Q: What does HSE06 give for Sb(N3)3 (space group P-1, triclinic)?
A: The computed minimum vertical gap between the valence and conduction bands is 3.33 eV, the computed fundamental gap including spin–orbit effects is 3.23 eV and the computed minimum vertical band gap in the presence of SOC is 3.28 eV.